Q: What does ωB97X-D3(BJ) give for gaseous P(OEt) (name: ethoxophosphorus)?
A: The phosphorus–oxygen distance is 1.621 Å.

Q: What does B3LYP-D4/C-PCM give for the transition state in the aqueous cleavage of the P-O bond of [P(O)(OH)2-OP(O)2(OH)]⁻ by water (3 further explicit waters, in pure water, direct path with no adduct; at this point: P-O forms and P-O breaks)?
A: The P–O(leaving group) distance is 2.413 Å, the imaginary-mode frequency νi (magnitude) is 174 1/cm, the length of the forming P–O bond is 2.513 Å and the angle θ between the incipient bond and the bond to the leaving group (LG) is 176 °.

Task: estimate the B3LYP-D4/C-PCM result for the transition state in the aqueous cleavage of the P-O bond of [PH(O)(OH)-OPH(O)2]⁻ by water (3 further explicit waters, in pure water, direct path with no adduct; at this point: P-O forms, P-O breaks and H transfer).
Answer: P–O(leaving group) distance 2.162 Å, imaginary-mode frequency νi (magnitude) 214 1/cm, length of the forming P–O bond 1.935 Å and angle θ between the incipient bond and the bond to the leaving group (LG) 162 °

Q: What does B3LYP-D4/C-PCM give for the first transition state in the aqueous cleavage of the P-O bond of PO(OH)2-OSi(OH)3 (a cluster model of phosphosilicate glass) by F⁻ (3 further explicit waters, etchant at 1 mol/L, associative path; at this point: P-F forms and H transfer)?
A: The P–O(leaving group) distance is 1.644 Å, the imaginary-mode frequency νi (magnitude) is 215 1/cm, the length of the forming P–F bond is 2.093 Å and the angle θ between the incipient bond and the bond to the leaving group (LG) is 169 °.

Q: What does ωB97X-D3(BJ) give for gaseous POF3⁺ (doublet, cation of: phosphoryl fluoride)?
A: The phosphorus–oxygen distance is 1.572 Å, the center-to-ligand P-F separation is 1.491 Å, the minimum bond angle θ(F–P–F) is 107 °, the largest angle subtended at P by two F atoms is 110 °, the smallest F–P–O valence angle is 105 ° and the maximum F-P-O angle is 112 °.

Task: estimate the B3LYP-D4/C-PCM result for the first transition state in the aqueous cleavage of the P-O bond of PO(OH)2-OSi(OH)3 (a cluster model of phosphosilicate glass) by HF (3 further explicit waters, etchant at 1 mol/L, associative path; at this point: P-F forms and H transfer).
Answer: P–O(leaving group) distance 1.574 Å, imaginary-mode frequency νi (magnitude) 187 1/cm, length of the forming P–F bond 2.022 Å and angle θ between the incipient bond and the bond to the leaving group (LG) 84 °